Simulation summary

reaction Ru(cymene)(tmm)* → Ru(cyclo[C(CH(CH3)2)CHCHC(CH2)CHCH])(tmm)* + H* on Ru(0001) precovered with 7.5 NH per nm², 1.59 nm² cell, cymene: p-cymene, tmm: trimethylenemethane; RPBE//rev-vdW-DF2 (remark: the layer has a lower arrangement that the search missed; any barrier to entering the layer is left out); transition-state energy relative to the gas-phase reactant: 2.98 eV